{"compound": "MnGa2S2Se2", "space_group": "P1", "system": "neutral Se vacancy (site 1 of 2), 35-atom cell", "method": "r2SCAN+rVV10", "calculated largest eigenvalue gap in the neighborhood of the Fermi level [eV]": 1.832, "calculated energy gap between occupied and unoccupied states [eV]": 1.832}
{"compound": "BaCa2ZnSe4", "space_group": "Cmcm", "method": "SCAN+rVV10", "calculated largest eigenvalue gap in the neighborhood of the Fermi level [eV]": 2.131, "calculated energy gap between occupied and unoccupied states [eV]": 2.131}
{"compound": "SnGe3Si2N8", "space_group": "C2/m", "method": "r²SCAN", "calculated largest eigenvalue gap in the neighborhood of the Fermi level [eV]": 2.211, "calculated energy gap between occupied and unoccupied states [eV]": 2.211}
{"compound": "Cs2TlTiBr6", "space_group": "I4/mmm", "system": "Cl substituting for Br, 1 in 18", "method": "PBE0", "remark": "doubtful", "calculated largest eigenvalue gap in the neighborhood of the Fermi level [eV]": 3.339, "calculated energy gap between occupied and unoccupied states [eV]": 3.339}